an O vacancy with added F near the interface of Al2O3 on Ge(001), 0.4 Å into the amorphous Al2O3 from interface 1, the upper (001) face of Ge against Al2O3 by HSE (remark: one site in one model; includes a wider rearrangement of the stack; its depth differs with its charge; not checked against measurements) -> binding energy of F relative to an interstitial F 5.1 Å into the amorphous Al₂O₃, E_F at the conduction-band minimum of Ge (positive = bound) 0.59 eV